Calculated properties

According to DFT-PBEsol, InAl₃Zn₂O₈ (R3̄m) has a computed energy gap of 2.77 eV.
At the vdW-DF2 level, anatase TiO2 (I41/amd) (+2% biaxial strain in the (100) plane, other dimensions held) shows a computed energy gap of 2.06 eV. Measurements on unstrained TiO2 (anatase, I41/amd) find a band gap of 3.29 eV.
According to PBE0, ZrMg₆S₈ (Fm3̄m) has a computed energy gap of 3.70 eV.
At the DFT-r2SCAN level, Ag4Zn2Si2Se3S5 (P1) shows a computed energy gap of 1.93 eV.
At the DD-RSH-CAM level, InPdTiLi (F4̄3m) shows a computed energy gap of 0.59 eV.
According to DFT (LDA), Al₇As₂Sb₅ (R3m) has a computed energy gap of 0.36 eV.
According to DSH, yttrium sulfofluoride (YSF) (P6₃mc) has a computed energy gap of 5.18 eV.
According to HISS, Heusler AlNi₂Hf has a computed energy gap of 0.00 eV. In experiments on it, the band gap is 0 eV (Heusler, a metal, no gap).